Simulation summary

r2SCAN+D3(BJ) gives a neutral Sc interstitial in Sc3Se [Pnma] (32-atom cell, Se-rich) an energy of formation of 3.86 eV. hybrid DFT (HSE06) predicts that a neutral Si-on-Rh antisite defect in RhTi2Si2 [#127] (30-site supercell, all Δμ = 0 relative to the elemental phases) (remark: doubtful: it includes the strain energy of another functional's geometry) has an energy of formation of 3.44 eV. DFT (r2SCAN) predicts that a neutral Ti-on-Mo antisite defect (next to 4 Mo and 4 Ti) in Mo2NbTi [#216] (32-site supercell, all Δμ = 0 relative to the elemental phases) has an energy of formation of 0.19 eV. DFT (r2SCAN) predicts that a neutral Si-on-Ge antisite defect (site 1 of 3) in ordered Ge0.625Si0.375 [#115] (32-atom simulation cell, Ge-rich chemical potentials) has an energy of formation of -0.04 eV. DFT (r2SCAN) predicts that a neutral vacant Y site (6-fold site) in VY3O7 [#20] (44-site supercell, all Δμ = 0 relative to the elemental phases) has an energy of formation of 14.07 eV. DFT (r2SCAN) gives a neutral vacant N site (next to 3 Al and 1 Ga) in Al6GaN3P4 [#160] (42-site supercell, all Δμ = 0 relative to the elemental phases) an energy of formation of 3.33 eV. OFR2 predicts that a neutral vacant Mg site (site 3 of 5) in Mg15Si [#187] (48-atom simulation cell, Si-rich chemical potentials) (remark: doubtful: it includes the strain energy of another functional's geometry) has an energy of formation of 0.83 eV. DFT (r2SCAN) predicts that a neutral Mg-on-Y antisite defect in CuPt2Y3Mg3 [#157] (27-site supercell, all Δμ = 0 relative to the elemental phases) has an energy of formation of 0.99 eV.